{"compound": "Si17C18", "space_group": "Cm, #8", "method": "r2SCAN, of the electrons alone, at long wavelengths", "linear birefringence": 0.032}
{"compound": "HfZrO4", "space_group": "P-4m2, #115", "method": "r2SCAN, of the electrons alone, at long wavelengths", "linear birefringence": 0.121, "RI": 2.214}
{"compound": "Na2LiAgAu2Se3", "space_group": "C2/m, #12", "method": "r2SCANh, of the electrons alone, at long wavelengths", "linear birefringence": 0.473, "RI": 2.203}
{"compound": "Mn6Sb2S9", "space_group": "P-31m, #162", "method": "HSE06, on the structure from r2SCAN+rVV10, of the electrons alone, at long wavelengths", "linear birefringence": 0.024, "RI": 3.124}
{"compound": "MgGaAsTe", "space_group": "Pca21, #29", "method": "r2SCAN, of the electrons alone, at long wavelengths", "linear birefringence": 0.119, "RI": 2.770}
{"compound": "SrCl2F4", "space_group": "Fddd, #70", "method": "PBE0, of the electrons alone, at long wavelengths", "linear birefringence": 0.336, "RI": 1.566}
{"compound": "FeAl(BO3)2", "space_group": "R-3, #148", "method": "HSE06, on the structure from r2SCAN+U, of the electrons alone, at long wavelengths", "linear birefringence": 0.089, "RI": 1.908}
{"compound": "ScGaO3", "space_group": "R3c", "method": "r2SCAN, of the electrons alone, at long wavelengths", "linear birefringence": 0.049, "RI": 2.067}